DFT results

Crystal, Symmetry, Method, Result
MnO3S, "R-3, no. 148", r2SCAN+U, conduction-band density-of-states effective mass 12 mₑ; conduction band effective density of states N_c at room temperature 1.1e+21 per cm³; splitting between the lowest CB and the next like-spin CB 0.00 eV; hole effective mass 4.8 mₑ; hole DOS effective mass 8.7 mₑ; effective density of states in the valence band at room temperature 6.5e+20 per cm³
Ce3Rb4S8Sm, "R-3m, no. 166", r2SCAN+rVV10, conduction-band density-of-states effective mass 0.93 mₑ; conduction band effective density of states N_c at room temperature 2.3e+19 per cm³; splitting between the lowest CB and the next like-spin CB 0.00 eV; separation between the spin-up and spin-down conduction band minima 0.03 eV; hole DOS effective mass 18 mₑ; effective density of states in the valence band at room temperature 2e+21 per cm³
C20H16, P-1, r2SCAN+rVV10, conduction-band density-of-states effective mass 9.3 mₑ; conduction band effective density of states N_c at room temperature 7.2e+20 per cm³; energy separation between the two lowest conduction bands 0.07 eV; hole effective mass 3.8 mₑ; hole DOS effective mass 5.4 mₑ; effective density of states in the valence band at room temperature 3.2e+20 per cm³
Cl4F2K2Ru, "C2/m, no. 12", r²SCAN, conduction-band density-of-states effective mass 22 mₑ; conduction band effective density of states N_c at room temperature 2.6e+21 per cm³; splitting between the lowest CB and the next like-spin CB 0.00 eV; hole effective mass 4.9 mₑ; hole DOS effective mass 11 mₑ; effective density of states in the valence band at room temperature 9.6e+20 per cm³
Cl5LiRbU, "C2/c, no. 15", r2SCAN+U, conduction-band density-of-states effective mass 8.4 mₑ; conduction band effective density of states N_c at room temperature 6.1e+20 per cm³; splitting between the lowest CB and the next like-spin CB 0.00 eV; separation between the spin-up and spin-down conduction band minima 0.48 eV; hole effective mass 24 mₑ; hole DOS effective mass 11 mₑ
Na3RhS6Ti2, "C2/m, no. 12", r²SCAN, conduction-band density-of-states effective mass 3.7 mₑ; conduction band effective density of states N_c at room temperature 1.8e+20 per cm³; splitting between the lowest CB and the next like-spin CB 0.00 eV; separation between the spin-up and spin-down conduction band minima 0.20 eV; hole effective mass 1.4 mₑ; hole DOS effective mass 1.2 mₑ
Cl6Li2NaTi, "P1, no. 1", r2SCAN+U, conduction-band density-of-states effective mass 7.5 mₑ; conduction band effective density of states N_c at room temperature 5.1e+20 per cm³; splitting between the lowest CB and the next like-spin CB 0.01 eV; separation between the spin-up and spin-down conduction band minima 0.65 eV; hole effective mass 7.6 mₑ; hole DOS effective mass 4.7 mₑ
CaO6SbW, "C2/c, no. 15", r2SCAN+U, conduction-band density-of-states effective mass 3.6 mₑ; conduction band effective density of states N_c at room temperature 1.7e+20 per cm³; splitting between the lowest CB and the next like-spin CB 0.00 eV; hole effective mass 8.1 mₑ; hole DOS effective mass 6.2 mₑ; effective density of states in the valence band at room temperature 3.9e+20 per cm³
Ag3AlGa2Se6, "I-4, no. 82", r²SCAN, conduction-band density-of-states effective mass 0.13 mₑ; conduction band effective density of states N_c at room temperature 1.2e+18 per cm³; energy separation between the two lowest conduction bands 1.37 eV; hole effective mass 0.77 mₑ; hole DOS effective mass 0.89 mₑ; effective density of states in the valence band at room temperature 2.1e+19 per cm³
K4O4Tc, "C2/m, no. 12", r²SCAN, conduction-band density-of-states effective mass 13 mₑ; conduction band effective density of states N_c at room temperature 1.2e+21 per cm³; splitting between the lowest CB and the next like-spin CB 0.32 eV; hole DOS effective mass 23 mₑ; effective density of states in the valence band at room temperature 2.8e+21 per cm³; splitting between the top valence band and the next same-spin band 1.16 eV
AlCeS4Sr, "P21/m, no. 11", r²SCAN, conduction-band density-of-states effective mass 32 mₑ; conduction band effective density of states N_c at room temperature 4.5e+21 per cm³; splitting between the lowest CB and the next like-spin CB 0.00 eV; hole DOS effective mass 22 mₑ; effective density of states in the valence band at room temperature 2.6e+21 per cm³; splitting between the top valence band and the next same-spin band 0.04 eV
B12EuH12, "P31c, no. 159", r²SCAN, conduction-band density-of-states effective mass 7.0 mₑ; conduction band effective density of states N_c at room temperature 4.6e+20 per cm³; splitting between the lowest CB and the next like-spin CB 0.00 eV; separation between the spin-up and spin-down conduction band minima 0.26 eV; splitting between the top valence band and the next same-spin band 0.00 eV